First-principles data

| Crystal | Symmetry | Theory | Result |
|---|---|---|---|
| Y7Zn2Te2 | Imm2 | DFT-r2SCAN | mean atomic volume 28.0 Å³ per atom |
| Ho2CaS4 | Pnma | DFT-r2SCAN | electron effective mass m* 0.48 m_e |
| RhMnCsCl6 | P312 | r2SCAN+U+rVV10 | effective valence band density of states (300 K) 7.6e+20 cm^-3; VB1–VB2 splitting in the spin channel of the VBM 0.00 eV; magnitude of the VBM offset between spin channels 0.17 eV |
| CrCmS3 | Pnma | DFT-r2SCAN | Cr–S nearest-neighbor distance 2.37 Å; shortest Cm–S bond length 2.90 Å |
| Ni4Ti3As4 | I-42m | DFT-r2SCAN | electric field gradient (EFG) Vzz at nickel nuclei -3.17 ×10²¹ V/m²; quadrupole asymmetry parameter for nickel 0.14; magnitude of e²qQ/h at the Ni site 12.4 MHz; Ni NQR frequency ν_NQR (highest line) 6.24 MHz |
| HfCrN2 | R-3m | DFT-r2SCAN | density of states at the Fermi level 0.22 per eV per atom |
| AuNiMg2 | P4/mmm | DFT-r2SCAN | mean ε2 over 800–2500 nm (interband only, no Drude term) 18 |
| Sn2Cd2SbAs3 | C2 | r2SCAN+rVV10 | elastic modulus c44 31.5 GPa; elastic modulus c55 21.1 GPa; elastic modulus c66 32.4 GPa; elastic modulus c15 -9.2 GPa; elastic modulus c25 0.4 GPa; elastic modulus c35 7.8 GPa |